Task: estimate the transition-state theory on r²SCAN+rVV10 result for HfCl4 adsorbed on a full inhibitor layer of butylphosphonic acid (bound by BuPO3H2 → PC4H10O3* + ½ H2; 5.9 per nm²), less one molecule per cell, on bare Mo(110) (1.54 nm² cell, gas at 10 Pa) (remark: not checked against measurements; the reference layer relaxed to a lower form; with estimated vibrations).
Answer: log10 θ_mol,eq (fractional, non-reactive) at 250 °C -9.6

Task: estimate the transition-state theory on HSE06-D3(BJ)//r²SCAN+rVV10 result for tricarbonyl(trimethylenemethane)ruthenium adsorbed on a full inhibitor layer of 2,2,6,6-tetramethyl-3,5-heptanedione (enol) (bound by Hthd + OH* → C11H19O2* + H2O; 1.4 per nm²) on amorphous SiO2 with 4.1 OH per nm² (1.45 nm² cell, gas at 10 Pa) (remark: not checked against measurements; one patch of a glass that a learned potential made; the reference layer relaxed to a lower form; the slab has a lower form; with estimated vibrations).
Answer: log10 θ_mol,eq (fractional, non-reactive) at 250 °C -9.0

Q: What does transition-state theory on optB88-vdW//r²SCAN+rVV10 give for tricarbonyl(trimethylenemethane)ruthenium adsorbed on a full inhibitor layer of CF3COOH (bound by CF3COOH + NH2* → C2O2F3* + NH3; 3.4 per nm²), less one molecule per cell, on amorphous Si3N4 with 4.3 NH2 and 4.3 NH per nm² (1.16 nm² cell, gas at 10 Pa) (remark: not checked against measurements; one patch of a glass that a learned potential made; the slab has a lower form; with estimated vibrations)?
A: The log10 θ_mol,eq (fractional, non-reactive) at 250 °C is -5.6.

Q: What does transition-state theory on r²SCAN+rVV10 give for RuO4 adsorbed on a full inhibitor layer of pyridine (bound by pyridine → pyridine*; 2.5 per nm²) on Ru (0001), bare (1.57 nm² cell, gas at 10 Pa) (remark: not checked against measurements; with estimated vibrations)?
A: The log10 θ_mol,eq (fractional, non-reactive) at 250 °C is 0.0.

Task: estimate the transition-state theory on rev-vdW-DF2//r²SCAN+rVV10 result for H2 adsorbed on a full inhibitor layer of benzenethiol (bound by PhSH + OH* → C6H5S* + H2O; 2.7 per nm²) on a-Al2O3 with an OH site density of 7.2 sites/nm² (1.11 nm² cell, gas at 10 Pa) (remark: r2SCAN+rVV10 missed its lab check on layers' densities and losses; includes a surface proton's move; one patch of a glass that a learned potential made; the reference surface relaxed to a lower form; the slab has a lower form).
Answer: log10 θ_mol,eq (fractional, non-reactive) at 250 °C -8.7

Task: estimate the transition-state theory on optB88-vdW//r²SCAN+rVV10 result for bis(cyclopentadienyl)dihydridomolybdenum adsorbed on a full inhibitor layer of butanethiol (bound by BuSH → C4H9* + S* + ½ H2; 2.7 per nm²) on W (110), bare (1.48 nm² cell, gas at 10 Pa) (remark: not checked against measurements; with estimated vibrations).
Answer: log10 θ_mol,eq (fractional, non-reactive) at 250 °C -5.6

Task: estimate the transition-state theory on optB88-vdW//r²SCAN+rVV10 result for bis(ethylcyclopentadienyl)ruthenium adsorbed on a full inhibitor layer of pivalic acid (bound by tBuCOOH → C5H9O2* + ½ H2; 3.4 per nm²), less one molecule per cell, on Cu (111), bare (1.48 nm² cell, gas at 10 Pa) (remark: not checked against measurements; the inhibitors move aside, over an unknown barrier; with estimated vibrations).
Answer: log10 θ_mol,eq (fractional, non-reactive) at 250 °C -7.5

Q: What does transition-state theory on HSE06-D3(BJ)//r²SCAN+rVV10 give for methoxo(methyl)bis(methylcyclopentadienyl)hafnium adsorbed on a full inhibitor layer of acetylacetone (enol) (bound by Hacac + OH* → C5H7O2* + H2O; 3.3 per nm²) on amorphous HfO2 with 6.7 OH per nm² (1.19 nm² cell, gas at 10 Pa) (remark: not checked against measurements; one patch of a glass that a learned potential made; with estimated vibrations)?
A: The log10 θ_mol,eq (fractional, non-reactive) at 250 °C is -7.9.

Q: What does transition-state theory on optB88-vdW//r²SCAN+rVV10 give for tricarbonyl(trimethylenemethane)ruthenium adsorbed on a full inhibitor layer of ethanol (bound by EtOH → C2H5O* + ½ H2; 6.7 per nm²), less one molecule per cell, on bare TiN(100) surface (1.78 nm² cell, gas at 10 Pa) (remark: not checked against measurements; with estimated vibrations)?
A: The log10 θ_mol,eq (fractional, non-reactive) at 250 °C is -7.2.